Calculated properties

We ran r²SCAN-D4/SMD//B3LYP-D4 on the wet-etch step in which aqueous OH⁻ breaks the Si-O bond of the SiO2 cluster model Si(OSiH3)2F-OSiH3 (associative attack at 1 molar etchant, with 3 more water molecules included explicitly) (remark: this method missed its lab check) and found that its ΔG‡ at 25 °C (maximum rise in G from the reactants or any prior minimum) is 43.9 kJ mol⁻¹ and its log10 k (Eyring, per bond, k in s⁻¹, 25 °C, 1 M etchant) is 5.1.
We ran LC-ωPBE-D3(BJ)/SMD//B3LYP-D4 on the H2O2-induced oxidation in water of the Ge–Si linkage in a Ge(SiH3)(OH)2–SiH3 cluster representing SiGe (extra explicit H2O: 4, etchant: 1 mol/L, reaction type: multistep oxidation) (remark: this method missed its lab check; ωB97M-V's barriers for Ge and SiGe are far above those from measured etch rates) and found that its ΔG‡ at 25 °C (maximum rise in G from the reactants or any prior minimum) is 123.0 kJ mol⁻¹ and its log10 k (Eyring, per bond, k in s⁻¹, 25 °C, 1 M etchant) is -8.8.
We ran ωB97M-V/SMD//B3LYP-D4 on the aqueous cleavage of the Ge-Si bond of GeH(SiH3)(OH)-SiH3 (a cluster model of SiGe) by OH⁻ (3 further explicit waters, etchant at 1 mol/L, associative path) (remark: this method missed its lab check; ωB97M-V's barriers for Ge and SiGe are far above those from measured etch rates) and found that its ΔG‡ at 25 °C (maximum rise in G from the reactants or any prior minimum) is 84.8 kJ mol⁻¹, its log10 k (Eyring, per bond, k in s⁻¹, 25 °C, 1 M etchant) is -2.1 and its log k_2 (Eyring, per bond, k_2 in M⁻¹ s⁻¹, 25 °C, infinite dilution) is -2.1.
We ran ωB97M-V/C-PCM//B3LYP-D4 on the aqueous cleavage of the Si-O bond of Si(OH)2-O in the ring Si(OH)2O(SiH2O)3 (a cluster model of SiO2) by HF with H3O⁺ (3 extra explicit H2O, [preassociated etchant] = 1 M, associative mechanism) (remark: this method missed its lab check) and found that its ΔG‡ at 25 °C (maximum rise in G from the reactants or any prior minimum) is 76.8 kJ mol⁻¹ and its log10 of the Eyring rate constant per bond (s⁻¹) at 25 °C and 1 M preassociated etchant is -0.7.
We ran r²SCAN-D4/SMD//B3LYP-D4 on the aqueous cleavage of the Si-Ge bond of Si(OSiH3)(GeH3)2-GeH3 (a cluster model of SiGe under its native oxide) by HF (associative attack at 1 molar etchant, with 3 more water molecules included explicitly) (remark: this method missed its lab check; ωB97M-V's barriers for Ge and SiGe are far above those from measured etch rates) and found that its ΔG‡ at 25 °C (maximum rise in G from the reactants or any prior minimum) is 80.7 kJ mol⁻¹ and its log10 k (Eyring, per bond, k in s⁻¹, 25 °C, 1 M etchant) is -1.3.
We ran LC-ωPBE-D3(BJ)/SMD//B3LYP-D4 on the rupture of the Si–N linkage of Si(OH)3–NHSi(OH)3 (a molecular model of silicon nitride) by HF and H3O⁺ acting together in water (3 extra explicit H2O, [preassociated etchant] = 1 M, associative mechanism) (remark: this method missed its lab check; ωB97M-V's Si-N barriers are far below those from measured etch rates) and found that its ΔG‡ at 25 °C (maximum rise in G from the reactants or any prior minimum) is 31.2 kJ mol⁻¹ and its log10 of the Eyring rate constant per bond (s⁻¹) at 25 °C and 1 M preassociated etchant is 7.3.
When the aqueous cleavage of the Si-O bond of SiF2-O in the ring SiF2O(SiH2O)4 (a cluster model of SiO2) by water (3 further explicit waters, in pure water, associative path) is calculated with PBE0-D3(BJ)/SMD//B3LYP-D4 (remark: this method missed its lab check), the ΔG‡ at 25 °C (maximum rise in G from the reactants or any prior minimum) is 42.7 kJ mol⁻¹ and the common logarithm of the transition-state theory (TST) rate per bond per second in pure water at 25 °C is 5.3.
We ran r²SCAN-D4/SMD//B3LYP-D4 on Ti–O bond cleavage in Ti(OH)3-OTi(OH)3 (a cluster model of TiO2) by F⁻ in aqueous solution (3 additional explicit waters, etchant concentration 1 mol L⁻¹, via initial coordination of the entering ligand to the metal, not the lowest route located) (remark: this method missed its lab check; the metal has fewer neighbors than in many solids, so may react far more easily than its film; the metal may hold too few waters; ωB97M-V's barriers on metals are below measured ones; forms with a further bridge, which can be much lower, were left out) and found that its ΔG‡ at 25 °C (maximum rise in G from the reactants or any prior minimum) is 46.8 kJ mol⁻¹.